DFT results

At the MACE-MPA-0 (machine-learned potential) level, neutral antimony on the vanadium site (Sb_V) in C2SbV in R3m (28-atom host supercell, chemical potentials taken from the elemental phases) (remark: doubtful: it relaxed to a cell whose proportions differ from the given one's by over 8%) shows a ΔE_f of 1.79 eV. According to GGA-PBEsol, the (110) facet of tetragonal silicon disulfide in I-42d (film thickness 13.6 Å) has a mean NN distance of 2.100 Å, a vertical distance between the film's topmost and bottommost nuclei of 13.24 Å and a minimum atomic pair distance r_min of 1.947 Å. According to GGA-PBE, the (100) facet of AuCsO in Cmcm (film thickness 11.6 Å) (remark: doubtful: it includes the strain energy of another functional's geometry) has an E_surf of 0.21 J m-2. According to r2SCAN+D3(BJ), K2S2Se in Cmc2_1 has an average ε_∞ of 4.574 and a polarization-averaged long-wavelength refractive index of 2.139. According to PBE0, ordered In0.25Ga0.75Te0.25Se0.75 in P3m1 has a calculated largest energy gap near the Fermi level of 1.849 eV and a calculated HOMO-LUMO gap of 1.849 eV. At the revPBE level, neutral zirconium on the titanium site (Zr_Ti) in N3Ti2Zr in P-3m1 (calculated in a cell of 24 atoms) shows a density of states within about 0.4 eV of the Fermi energy of 0.371 states/eV per atom. According to GGA-PBEsol, the (11-20) facet of ordered Hg0.5Zn0.5S in P3m1 (film thickness 5.9 Å) has an E_surf of 0.29 J m-2. According to r2SCAN meta-GGA, the (100) facet of As2MnY in P4/nmm (film thickness 3.9 Å) (remark: doubtful: it includes the strain energy of another functional's geometry) has an E_surf of 1.20 J m-2. At the GGA-PBE level, a neutral interstitial nitrogen atom (N_i) in CsCl-type RuTi (calculated in a cell of 32 atoms) shows a density of states within about 0.4 eV of the Fermi energy of 0.336 states/eV per atom. At the MACE-MPA-0 (machine-learned potential) level, AlIn3Ga4O12 in P-3m1 shows a volume per atom of 11.5 Å^3/atom. According to r2SCAN meta-GGA, BiSb3Sn2Te8 in Pm has a formation energy of -0.06 eV/atom. At the GGA-PBEsol level, a neutral vacancy on the thallium sublattice (V_Tl) in Cr2Tl in I4/mmm (calculated in a cell of 27 atoms) shows a density of states within about 0.4 eV of the Fermi energy of 0.953 states/eV per atom. At the GGA-PBEsol level, Si6SnC5 in P31m shows a bulk modulus B_0 of 157 GPa. According to vdW-DF, a neutral vacancy on the molybdenum sublattice (V_Mo) in ordered W0.5Mo0.5Te2 in P-6m2 (24-atom host supercell, chemical potentials taken from the elemental phases) (remark: doubtful: it includes the strain energy of another functional's geometry) has a ΔE_f of 2.38 eV. According to DFT-LDA, a neutral Al vacancy (next to 4 Ag and 8 Al) in Ag3Al4 in I4/mmm (35-atom cell, Ag-rich) (remark: doubtful: it includes the strain energy of another functional's geometry) has a ΔE_f of 0.81 eV. According to PET-OMat-S (machine-learned potential), AsGePZn in R3m has a bulk modulus B_0 of 60 GPa. According to PBE+D3(BJ), a neutral vacancy on the cadmium sublattice (V_Cd) (site 5 of 6) in Cd6SSe5 in Cm (calculated in a cell of 24 atoms) (remark: doubtful) has a total magnetic moment per cell of 0.336 μ_B and a highest spin magnetic moment among all atomic sites of 0.073 μ_B. According to GGA-PBEsol, C2Li4OS5 in P1 has a direction-averaged hole mass m_h (harmonic mean) of 1.775 m_e. At the r2SCAN+SOC level, yttrium at the hafnium position (Y_Hf) in C2HfNb in P4/mmm (site fraction 1/8) (remark: doubtful: it includes the strain energy of another functional's geometry) shows a substitution energy E_sub of 1.80 eV. According to GGA-PBEsol, a neutral B vacancy in AlB2-type TiB2 in P6/mmm (24-atom cell, B-rich) (remark: doubtful: it includes the strain energy of another functional's geometry) has a ΔE_f of 3.78 eV. At the HSE06@PBE level, a sheet of PbS2Sn shows a CBM depth below vacuum of 3.14 eV. At the GGA-PBE level, rock-salt PbTe in Fm-3m shows a highest Gamma-point phonon wavenumber of the calculated cell of 69.99 cm^-1. At the revPBE+D3(BJ) level, the (100) facet of Ag2AsKO4 in I-42m (film thickness 14.7 Å) shows a VBM depth below vacuum of 5.12 eV. According to PBE0, Sb substituting for Mg in chalcopyrite MgSnAs2 in I-42d (1 in 8) has a highest spin magnetic moment among all atomic sites of 0.184 μ_B. According to DFT-LDA, ordered NaTa0.5Nb0.5O3 in R3 has a formation energy of -2.94 eV/atom. According to PET-MAD-S 1.6 (machine-learned potential), a neutral interstitial fluorine atom (F_i) in C2MoSi in P-4m2 ((001) biaxial strain ε = +1% (indexed on the ordered crystal's axes), 32 atoms per cell, elemental reference states) has a ΔE_f of -0.67 eV. At the GGA-PBEsol level, the (10-10) facet of molybdenum diboride in P6_3/mmc (film thickness 5.0 Å) shows an E_surf of 2.80 J m-2. According to GGA-PBE, the (10-10) facet of CNTi2 in R-3m (film thickness 5.2 Å) (remark: doubtful: it includes the strain energy of another functional's geometry) has an E_surf of 3.59 J m-2. At the GGA-PBE level, the (001) surface of RuS2 in Pnnm (19.8 Å film) shows a VBM depth below vacuum of 4.95 eV. According to vdW-DF-cx, the (100) surface of Cd2ZnS2Se in I-4m2 (4.1 Å film) has a VBM depth below vacuum of 5.76 eV. According to PBE+D3, a neutral vacancy on the gallium sublattice (V_Ga) (next to 1 Ga and 3 Se) in ordered GaTe0.5Se0.5 in P6_3mc (72-atom host supercell, chemical potentials taken from the elemental phases) (remark: doubtful: it includes the strain energy of another functional's geometry) has a ΔE_f of 2.03 eV. According to DFT-LDA, P substituting for Se in ZrTiS2Se2 in P-3m1 (12.5% P) has a density of states within about 0.4 eV of the Fermi energy of 0.242 states/eV per atom.